Simulation summary

Formula, Symmetry, System, Method, Remark, Result
Ge in place of one Si atom 3.8 Å below the Co/Si-terminated CoSi2(110) surface, -, -, rev-vdW-DF2, this method missed its lab check on pure metals, Ge_Si defect formation energy with chemical potentials from solid Ge and solid Si 0.69 eV
Ta2Si (ditantalum silicide), "I4/mcm, tetragonal", chlorine interstitial defect, RPBE + defect scattering theory, not checked against measurements; spin-orbit coupling would change it, Tr(Δρ0)/(3c) (c → 0) 51.2 μΩ cm per at.%
a-InGaZnO (In:Ga:Zn = 3:1:2), -, "Ga atom (bonded to 4 O; 2.79 Å from the defect) at an O vacancy holding two H (charge 0; as two H on metals; the missing O was bonded to 2 In, 1 Ga and 1 Zn; nearest metals In at 2.1 Å, In at 2.1 Å, Ga at 2.3 Å, Zn at 2.8 Å and Ga at 3.3 Å)", r2SCAN, not checked against measurements; a learned potential made the glass; includes a lasting rearrangement of the glass; with the core hole its sign may differ, Ga 1s XPS binding energy shift (initial-state approximation) referenced to the mean of all Ga sites in the defect-free film 0.16 eV; initial-state chemical shift of the Ga 1s XPS binding energy from the same atom's defect-free value 0.04 eV
Ga-site Zn in free-standing GaSe single layer, -, -, rev-vdW-DF2, not checked against measurements, formation energy when neutral (from hcp Zn and solid Ga) 0.85 eV
isolated neutral Br–La diatomic system, -, "zero of energy at infinitely separated atoms, lowest electronic state obtained", scalar-relativistic Hartree-Fock, not checked against measurements, potential energy of interaction with the atoms 0.7 Å apart 959.1 eV; potential energy of interaction with the atoms 0.8 Å apart 582.4 eV; potential energy of interaction with the atoms 0.9 Å apart 371.8 eV; potential energy of interaction with the atoms 1 Å apart 249.2 eV; potential energy of interaction with the atoms 1.1 Å apart 171.6 eV; potential energy of interaction with the atoms 1.2 Å apart 119.7 eV
SiBr2* → SiBr* + Br* on Mo(111), -, -, rev-vdW-DF2, a reactant or product has no intact minimum; further bonds break past the saddle, Br-Si separation at the saddle point for the dissociating bond 2.82 Å; magnitude of the TS imaginary frequency with the slab atoms held fixed 79 cm^-1; net Bader charge on the adsorbate in the activated complex -0.77 e; zero-point energy contribution to the forward activation barrier -0.01 eV
a-InGaZnO (In:Ga:Zn = 1:1:2), -, "In atom (bonded to 5 O; 2.76 Å from the defect) at interstitial H (charge +1; as a hydroxyl; nearest metals Zn at 2.2 Å, Zn at 2.5 Å, In at 2.6 Å, In at 2.8 Å and In at 2.8 Å)", r2SCAN, "not checked against measurements; a learned potential made the glass; without the cell's charged background, about 0.2 eV higher per unit of positive charge; with the core hole its sign may differ", In 1s XPS binding energy shift (initial-state approximation) referenced to the mean of all In sites in the defect-free film 0.16 eV; initial-state chemical shift of the In 1s XPS binding energy from the same atom's defect-free value 0.40 eV
wurtzite-type GaN with indium substituted on 8.33% of the cation sites, -, "(0001) growth plane, 0% biaxial strain, disorder represented by a single quasi-random Ga44In4N48 supercell", r2SCAN+rVV10, -, "mean Z*⊥(Ga), perpendicular to c 2.65 e; mean Born effective charge of gallium parallel to the c axis 2.78 e; mean Z*⊥(In), perpendicular to c 2.75 e; mean Born effective charge of indium parallel to the c axis 2.91 e; mean Z*⊥(N), perpendicular to c -2.66 e; mean Born effective charge of nitrogen parallel to the c axis -2.79 e"
Si–H bond oxidation by peracetic acid (PAA) in water for the SiH2(GeH3)-H cluster model of SiGe, -, multistep oxidation in 1 M etchant with 3 extra explicit solvent waters, ωB97M-V/SMD//B3LYP-D4, "this method missed its lab check; in ωB97M-V/SMD it lies below a neighboring minimum, so is no barrier from that side", Gibbs free energy of the first transition state (Si-O bond formation and 2 H transfers) relative to the separated reactants at 25 °C 86.0 kJ/mol
Si(100)-(2×1):H with H–Si–Si–H dimers, -, "surface Si atom (bonded to H and Si, and to 2 O of the adsorbate; 1.2 Å above the adsorbate-free surface's top heavy atom) beside reacted RuO4 (split into O2Ru (on Si) and 2 × O (on Si)), at a coverage of 0.85/nm²", PBEsol ΔSCF on r2SCAN+rVV10 geometries, "its lab check passed, but had no case like this; other products may be lower", "Si 2p3/2 BE (vs. E_vac of the adsorbate-free surface, one-point calibration to experiment) 105.61 eV; Si 2p3/2 core-level shift with respect to the substrate line 1.62 eV"
"model native oxide of W: a-WO3, 4.1 OH nm⁻²", -, "ethanol adsorbed, 1.46 nm² surface unit cell", transition-state theory on r2SCAN+rVV10, not checked against measurements; one patch of a glass that a learned potential made, Arrhenius activation energy for molecular desorption (250 °C) 0.90 eV; log10 of the attempt frequency for molecular desorption in s⁻¹ at 250 °C 17.9; base-10 logarithm of the rate constant for desorption of the intact molecule in s⁻¹ at 150 °C 7.2; base-10 logarithm of the rate constant for desorption of the intact molecule in s⁻¹ at 250 °C 9.2; base-10 logarithm of the rate constant for desorption of the intact molecule in s⁻¹ at 350 °C 10.6; base-10 logarithm of the rate constant for desorption of the intact molecule in s⁻¹ at 450 °C 11.6
a free-standing (001) film of 6 cation layers cut from tetragonal (P42/nmc) Hf0.5Zr0.5O2, -, "indexed on a 3.6 × 3.6 × 5.2 Å cell, Hf and Zr in alternate planes, with 2 H2O taken up on each face per 26 Å² cell", HSE06 on r2SCAN+rVV10 geometries, not checked against measurements; it may have no barrier to the lower form; sensitive to the arrangement of H; only metastable, "absolute electrostatic potential energy difference between the vacuum regions on either side of the slab 0.00 eV; change in ionization potential relative to the bare film (from the bulk VBM, averaged over both surfaces) -1.65 eV"